Calculated properties

DFT (LDA) predicts that alpha-PbO (P4/nmm, tetragonal) (ε_[100] = +2%, uniaxial) has a harmonic mean of the directional hole effective masses of 1.710 mₑ, a total energy per atom referenced to zero strain of 0.232 meV atom⁻¹ and a uniaxial stress (+ tensile, − compressive) of 0.205 GPa.